DFT results

Task: estimate the HSEsol result for Zr3NbBi (C2/m).
Answer: density of states within about 0.2 eV of the Fermi level 0.532 states/eV per atom

Task: estimate the HSE12 result for the (001) surface of Zr3CoGe2 (Pnma) (5.2 Å film).
Answer: density of states within about 0.2 eV of the Fermi level 0.435 states/eV per atom

Q: What does r2SCAN meta-GGA give for the (110) face of Ti5RuFe4 (P4/mmm) (6.3 Å thick film) (remark: doubtful)?
A: The density of states within about 0.2 eV of the Fermi level is 0.859 states/eV per atom, the spin polarisation near the Fermi level is -23.04 % and the largest spin moment on one atom is 2.502 μB.

Q: What does r2SCAN+D3(BJ) give for a two-dimensional crystal of ErHCl (R-3m) (thickness 1 layer)?
A: The density of states within about 0.2 eV of the Fermi level is 2.084 states/eV per atom, the spin polarisation near the Fermi level is -97.15 % and the largest spin moment on one atom is 2.789 μB.

Task: estimate the r2SCAN meta-GGA result for the (100) face of Ca2Au2Zn (P4/mbm) (3.7 Å thick film) (remark: doubtful).
Answer: density of states within about 0.2 eV of the Fermi level 0.508 states/eV per atom

Task: estimate the AM05 result for the (100) face of LaZrSi (P4/nmm) (4.3 Å thick film).
Answer: density of states within about 0.2 eV of the Fermi level 1.430 states/eV per atom

Q: What does r2SCAN+SOC give for the (100) face of V7Pt (I4/mmm) (10.5 Å thick film)?
A: The density of states within about 0.2 eV of the Fermi level is 0.922 states/eV per atom.

Task: estimate the r2SCAN+rVV10 result for the (11-20) face of palladium monotelluride (R3m) (5.5 Å thick film).
Answer: density of states within about 0.2 eV of the Fermi level 0.486 states/eV per atom